Q: What does scalar-relativistic PBE0 give for an isolated pair of neutral S and V atoms (lowest electronic state found, classical scattering by the repulsive part of the potential, by centre-of-mass energy) (remark: not checked against measurements)?
A: The MTCS at 100 eV is 3.11 Å², the MTCS at 300 eV is 1.87 Å², the MTCS at 1000 eV is 0.891 Å² and the MTCS at 3000 eV is 0.398 Å².

Q: What does r2SCAN with half a core hole give for an O atom (neighbours Ga at 1.83 Å (which has 5 O), Zn at 2.03 Å (4 O), In at 2.14 Å (6 O), In at 2.25 Å (5 O); 3.19 Å from the defect) at an O vacancy (charge 0; the missing O was bonded to 2 In and 1 Ga; nearest metals Ga at 1.6 Å, In at 1.8 Å, In at 2.4 Å, Ga at 3.3 Å and Zn at 3.4 Å) in a-InGaZnO$_{4}$ (cooling rate 3 K/ps) (remark: such values missed their lab check; a learned potential made the glass)?
A: The O K-edge XANES onset shift (same atom, with defect minus without) is -0.36 eV and the ΔE$_{centroid}$ (O K-edge XAS, relative to the same atom without the defect) is 0.11 eV.

Q: What does r2SCAN meta-GGA give for a Zn atom (bonded to 4 O at 1.92 to 2.04 Å) in amorphous In-Ga-Zn oxide (In:Ga:Zn = 4:1:1) (defect-free, quenched sample 1) (remark: such values missed their lab check; a learned potential made the glass)?
A: The nuclear quadrupole coupling constant C_Q of ⁶⁷Zn is -16.8 MHz and the asymmetry η$_{Q}$ of the quadrupole coupling tensor is 0.58.

Q: What does r2SCAN+rVV10 give for one Ne atom in amorphous SiO$_{2}$ (densified) (at the top of the barrier for crossing a ring of 8 Si and 8 O at one periodic cell's bottleneck, centred 2 Å from the nearest atom of the undisturbed structure, closest gas–glass contact Ne–O 2.31 Å) (remark: the glass is a bond-switching model)?
A: The Ne Bader charge is -0.03 e, the maximum displacement magnitude among the glass matrix atoms is 0.48 Å and the strain energy of the glass network is 0.19 eV.

Q: What does RPBE give for an adsorbed molybdenum atom on the (310) facet of bcc molybdenum (bulk-terminated surface) (remark: not checked against measurements)?
A: The formation energy, with the bulk as the reference state is 0.30 eV.

Task: estimate the vdW-DF2 result for NO on an otherwise clean Ir(111) surface (molecular adsorbate, areal density 0.98 nm⁻²) (remark: the same calculation in r2SCAN+rVV10 missed its lab check).
Answer: electronic adsorption energy ΔE$_{ads}$, exothermic negative -1.51 eV

Task: estimate the HSE06 hybrid DFT result for a gallium–nitrogen divacancy ($\mathrm{V_{Ga}}$–$\mathrm{V_{N}}$) in wurtzite gallium mononitride in P6$_{3}$mc (spin-polarized, total moment 1 μB at charge state +3 and 2 μB at charge state +2) (remark: the spin is unsure; may be a broken-symmetry spin state; such values missed their lab check).
Answer: 0 K emission peak width (FWHM) for capture of a CBM electron by the +3 charge state 0.31 eV

Task: estimate the r2SCAN-D4//PBE0-D3(BJ) result for the gas-phase reaction Mn(EtCp)2 + HF → Mn(EtCp)F + EtCpH (remark: not checked against measurements; the functionals disagree widely; a ground state's spin is unsure).
Answer: enthalpy of reaction at 298 K 5.5 kJ mol⁻¹

Q: What does r2SCAN+rVV10 give for a ferroelectric o-phase (Pca21) Hf$_{0.5}$Zr$_{0.5}$O$_{2}$ (111) layer between two grounded Ru (0001) contacts (6 cation planes thick, ordered alloy, hcp Ru strained to fit the film, abrupt single-domain model, polarization counted from cubic fluorite, with 1/2 O removed and 1/2 N added for each outermost cation at its top interface, polarized toward the top interface) (remark: not checked against measurements)?
A: The P$_{z}$(mid-film structure) − P$_{z}$(cubic fluorite) at zero field is 30.2 μC/cm², the electric displacement field at the center of the film is 29.7 μC/cm², the relative change in out-of-plane lattice spacing from bulk to film center at the same in-plane lattice is 0.1 % and the average out-of-plane polar off-centering of cations relative to anions in the bulk is 0.17 Å.

Q: What does ωB97M-V/SMD//B3LYP-D4 with 12 explicit outer waters give for [Ni(H$_{2}$O)$_{6}$]²⁺ + C$_{6}$H$_{4}$NO$_{2}$⁻ = [Ni(C$_{6}$H$_{4}$NO$_{2}$)(H$_{2}$O)$_{4}$]⁺ + 2 H$_{2}$O (aqueous) (ligand, in any protonation state: picolinate) (remark: this method missed its lab check; the method's mean absolute error on like measurements is 1.8 log units)?
A: The log K for binding at 25 °C is 9.4 and the ΔG° of reaction at 25 °C is -53.7 kJ mol⁻¹.

Task: estimate the PW6B95-D3(BJ)//ωB97X-D3(BJ) result for the gas-phase reaction Ru(tmm)(CO)2 + HOSiH2OSiH2OH → RuH(OSiH2OSiH2OH)(tmm)(CO)2 (second reactant: a molecular model of a pair of neighbouring silanols; surface modeled: silica; tmm: trimethylenemethane) (remark: not checked against measurements; the pair has a much lower bound form, so the molecule may stay on the site instead; the new group bends back onto the metal, which a surface may not allow; a species has a lower, rearranged form; a species is a high-lying triplet, not what would really form).
Answer: ΔH$_{rxn}$ at 298 K 123.4 kJ mol⁻¹

Q: What does RPBE on rescaled r2SCAN geometries give for an extra F atom in amorphous Ta2N (mean over cells, without zero-point energy) (remark: not checked against measurements; a cell of the glass isn't fully settled; a most stable site has a host atom moved to another place, and a lower one may have been missed; for H in metallic glasses such barriers are mostly above the measured ones; a learned potential made the glass)?
A: The E$_{a}$ for diffusion is 2.70 eV.